First-principles data

Calculations on GePtS₂Se₂ (space group #44) with r²SCAN yield a softest optical mode frequency at q = 0 (negative if unstable) of 83.45 1/cm, a directionally averaged lattice thermal conductivity κL at room temperature of 9.888 W m-1 K-1 and an orientation-averaged phonon thermal conductivity at room temperature for isotopically pure material of 10.09 W m-1 K-1. With r²SCAN, we obtain for magnesium boron nitride (Mg₃BN₃) (space group #123) (+3% (001) biaxial strain) a strain perpendicular to the (001) plane of -1.055 %. Calculations on I₂O₆RbTl (space group #6) (cell parameters taken from KRbI₂O₆) with MS0 yield a calculated direct band gap of 2.653 eV. Calculations on boron monoselenide (BSe) (space group #166) with r2SCAN+D3(BJ) yield a V/N of 16.2 Å³/atom. With r²SCAN, we obtain for CaLi₂S₄Si (space group #121) a formation enthalpy of -1.54 eV/atom. Calculations on the Lu-Ga compound Lu₂Ga (space group #139) with HSE06 yield a softest optical mode frequency at q = 0 (negative if unstable) of 80.30 1/cm. Calculations on the La-Ga-Al compound LaGa₃Al₄ (space group #123) with N12 yield a formation enthalpy of -0.30 eV/atom. Calculations on ordered Si₀.₅Ge₀.₂₅Sn₀.₂₅ (space group #156) (-3% (10-10) biaxial strain, out-of-plane dimension fixed) with HISS+SOC yield a calculated band gap of 0.00 eV.